{"formula": "La2TiRh4Ge3", "sg": "P-4m2", "xc": "DFT-r2SCAN", "plasma energy [eV]": 2.82, "Fermi-surface rms average of vF [×10⁵ m/s]": 3.34, "bulk resistivity × electron mean free path [×10⁻¹⁶ Ω m²]": 21.7, "smallest principal plasma frequency [eV]": 1.77, "highest plasma frequency ωp in any direction [eV]": 3.23, "best-axis ρλ [×10⁻¹⁶ Ω m²]": 16.7}
{"formula": "C₉H₂₁AuBr₅P", "sg": "Cc", "xc": "r2SCAN+rVV10", "CBM effective mass [m₀]": 6.30}
{"formula": "Ag₂AuGa", "sg": "P4/mmm", "xc": "DFT-r2SCAN", "mean Ag Bader volume [Å³]": 16.5, "mean Au Bader volume [Å³]": 20.5, "mean Ga Bader volume [Å³]": 14.5}
{"formula": "SrMg₂Ag₄", "sg": "I4/mmm", "xc": "DFT-r2SCAN", "absorptive part of the interband relative permittivity at 3 eV": 4.9, "absorptive part of the interband relative permittivity at 5 eV": 3.6}
{"formula": "TiTa₆C₃S₆", "sg": "C2/m", "xc": "DFT-r2SCAN", "atomic volume [Å³ per atom]": 16}
{"formula": "Ba₃P₁₄", "sg": "P2₁/c", "xc": "r2SCAN + spin-orbit coupling", "valence-band spin splitting [meV]": 0.00, "linear spin-splitting coefficient for holes [eV Å]": 0.00, "magnitude of the conduction-band spin splitting [meV]": 0.00, "conduction-band spin-splitting coefficient α [eV Å]": 0.00}
{"formula": "Ba₂ZrSe₄", "sg": "I4/mmm", "xc": "r2SCAN+rVV10", "atomic volume [Å³ per atom]": 31}
{"formula": "Ho2Re3Si5", "sg": "P4/mnc", "xc": "DFT-r2SCAN", "holmium 5d density of states at the Fermi energy per eV per holmium atom": 0.36, "rhenium 5d density of states at the Fermi energy per eV per rhenium atom": 0.64, "silicon 3p density of states at the Fermi energy per eV per silicon atom": 0.13}
{"formula": "Hf₂MoCo", "sg": "P4/mmm", "xc": "DFT-r2SCAN", "unscreened Drude plasma energy [eV]": 4.67, "minimum unscreened ħω_p over polarizations [eV]": 3.40, "energy of the lowest-lying plasmon [eV]": 12.97, "fraction of incident sunlight absorbed by an opaque specimen [%]": 41, "daylight transmittance of a 10 nm film [%]": 25, "spectral extent of optical hyperbolicity [eV]": 0.00}
{"formula": "TaPtGa", "sg": "P63/mmc", "xc": "DFT-r2SCAN", "real part of the relative permittivity at 633 nm": -1.1, "optical dielectric constant (imaginary part, 633 nm)": 16}
{"formula": "La₂Cu₃Ga₄Al", "sg": "P4̄m2", "xc": "DFT-r2SCAN", "CIE L*": 77, "CIE 1976 a* coordinate": 1, "CIELAB b*": 2, "C* value in CIELAB color space": 2}
{"formula": "Ca₂Cu₃O₄Br₂", "sg": "I4/mmm", "xc": "r2SCAN+U", "E_f [eV/atom]": -1.7}
{"formula": "Cu₆TaVSe₈", "sg": "P4̄m2", "xc": "DFT-r2SCAN", "theoretical energy gap including spin-orbit interaction [eV]": 1.08}
{"formula": "Mn6AlP4", "sg": "P-6m2", "xc": "DFT-r2SCAN", "number of 3d electrons per manganese atom in filled states": 5.9, "occupied Mn 3d band centre relative to EF [eV]": -2.57, "number of 3p electrons per aluminum atom in filled states": 2.0, "number of 3p electrons per phosphorus atom in filled states": 3.8, "occupied P 3p band centre relative to EF [eV]": -5.13}
{"formula": "WRhPt₂", "sg": "I4̄m2", "xc": "DFT-r2SCAN", "plasma energy [eV]": 5.24, "Fermi-surface rms average of vF [×10⁵ m/s]": 4.85, "bulk resistivity × electron mean free path [×10⁻¹⁶ Ω m²]": 9.28, "smallest principal plasma frequency [eV]": 5.20, "highest plasma frequency ωp in any direction [eV]": 5.25, "best-axis ρλ [×10⁻¹⁶ Ω m²]": 9.02}
{"formula": "MgPdF₆", "sg": "P3̄1c", "xc": "DFT-r2SCAN", "C11 [GPa]": 76.1, "C12 [GPa]": 24.1, "C13 [GPa]": 37.3, "C33 [GPa]": 108, "C44 [GPa]": 49.4, "C15 [GPa]": -2.9}
{"formula": "SnS", "sg": "Amm2", "xc": "r2SCAN+rVV10", "E_f [eV/atom]": -0.4, "measured": "SnS (Pnma): formation enthalpy -100 kJ/mol (298 K)"}
{"formula": "K2Sc2TeS6", "sg": "C2/m", "xc": "r2SCAN + spin-orbit coupling", "band gap Eg including spin-orbit coupling (r2SCAN) [eV]": 2.27}
{"formula": "Ag₂ZnF₈", "sg": "P4/mcc", "xc": "DFT-r2SCAN", "NN Ag–F separation [Å]": 1.93, "NN Zn–F separation [Å]": 2.15}
{"formula": "K3Cu2ZnF9", "sg": "P-3m1", "xc": "DFT-HSE06", "theoretical energy band gap [eV]": 3.2}
{"formula": "Co2Pt2GeSi", "sg": "P4mm", "xc": "DFT-r2SCAN", "d ln M/d ln V": 2.09, "B [GPa]": 205}
{"formula": "KLu₃F₁₀", "sg": "P6₃mc", "xc": "DFT-r2SCAN", "mean K Bader volume [Å³]": 19.1, "mean Lu Bader volume [Å³]": 11.1, "mean F Bader volume [Å³]": 13.0}
{"formula": "AgOsOCl₄", "sg": "P1̄", "xc": "r2SCAN+rVV10", "number of 3p electrons per chlorine atom in filled states": 5.4, "occupied Cl 3p band centre relative to EF [eV]": -3.13}
{"formula": "CaLa₂Co₉", "sg": "R3̄m", "xc": "DFT-r2SCAN", "atomic volume [Å³ per atom]": 15}
{"formula": "Fe3CrV4O16", "sg": "C2", "xc": "r2SCAN+U", "CBM effective mass [m₀]": 9.90}
{"formula": "Ba₂AuBi₃", "sg": "Pmm2", "xc": "r2SCAN+rVV10", "theoretical energy band gap [eV]": 0.0}
{"formula": "Ba2UPuO6", "sg": "I4/m", "xc": "r2SCAN+U", "E_f [eV/atom]": -3.5}
{"formula": "K2HgCl2F2", "sg": "Pbam", "xc": "r2SCAN + spin-orbit coupling", "valence-band spin splitting [meV]": 0.00, "linear spin-splitting coefficient for holes [eV Å]": 0.00, "magnitude of the conduction-band spin splitting [meV]": 0.00, "conduction-band spin-splitting coefficient α [eV Å]": 0.00}
{"formula": "Lu₂MgFeO₆", "sg": "P1̄", "xc": "r2SCAN+U", "net magnetization [μB per atom]": 0.0}
{"formula": "C16H8Cl2N6NiO4", "sg": "P-1", "xc": "r2SCAN+rVV10", "number of 2p electrons per nitrogen atom in filled states": 3.2, "N 2p-band center vs. VBM (occupied states) [eV]": -5.92, "number of 1s electrons per hydrogen atom in filled states": 0.6, "H 1s-band center vs. VBM (occupied states) [eV]": -7.36, "number of 3p electrons per chlorine atom in filled states": 5.6, "Cl 3p-band center vs. VBM (occupied states) [eV]": -2.09}
{"formula": "C₁₀H₇BF₂", "sg": "P2₁/c", "xc": "r2SCAN+rVV10 shifted to the HSE06 gap", "refractive index extrapolated to infinite wavelength": 1.85, "electronic contribution to the dielectric constant": 3.43, "n(589 nm)": 1.94, "long-wavelength Δn": 0.505, "Δn at 589 nm": 0.604, "Vd": 12}
{"formula": "BaEuAu₂As₂", "sg": "P3̄m1", "xc": "r2SCAN+rVV10", "magnitude of the Eu spin magnetic moment with spin-orbit coupling [μ_B]": 6.79, "net spin magnetic moment including spin–orbit interaction [μB per formula unit]": 6.91}